Simulation summary

| formula | space group | system | theory | surface energy [J/m2] |
|---|---|---|---|---|
| thortveitite-type Mg2As2O7(010) surface | - | Mg termination above 2 O | DFT (r2SCAN) | 0.90 |
| Ru2CaAs2(103) surface | I4/mmm | Ru termination above As | DFT (r2SCAN) | 1.14 |
| V2Se9(010) surface | C2/c | 3 Se termination above 2 Se | r2SCAN+rVV10 | 0.16 |
| PtO(110) surface | P4_2/mmc | half a layer of O termination above Pt | DFT (r2SCAN) | 1.39 |
| Ga4Co(100) surface | Im-3m | half a layer of Co termination above 4 Ga | DFT (r2SCAN) | 1.05 |
| Zn2Ba3As4(001) surface | C2/m | Ba termination above As | r2SCAN+rVV10 | 0.75 |
| RhSb | Pnma | (011) surface, ending in Sb over Rh | DFT (r2SCAN) | 0.86 |
| Ru3Sr4O10(100) surface | Cmce | O termination above Sr | DFT (r2SCAN) | 0.71 |
| KCu2(SO4)2(OH)2 | C2/m | (001) surface, ending in half a plane of KO2 over S | DFT (r2SCAN) | 0.14 |
| C15 Laves phase BaPd2 | Fd-3m | (110) surface, ending in half a plane of Pd over BaPd | DFT (r2SCAN) | 1.01 |
| Dy5S7 | C2/m | (010) surface, ending in Dy5S7 over Dy5S7 | DFT (r2SCAN) | 1.18 |
| ZnN6(010) surface | P2_1/c | N termination above N | r2SCAN+rVV10 | 0.19 |
| C15 GdFe2 | Fd-3m | (110) surface, ending in half a plane of Fe over GdFe | DFT (r2SCAN) | 1.55 |
| Zr8ON2(110) surface | C2/m | half a layer of O termination above Zr | DFT (r2SCAN) | 2.02 |
| Nb3SiC(100) surface | Cmcm | Nb3SiC termination above Nb3SiC | DFT (r2SCAN) | 3.07 |
| Chevrel-phase Mo6LaSe8(11-20) surface | - | half a layer of Se termination above half a layer of Se and Mo | DFT (r2SCAN) | 0.48 |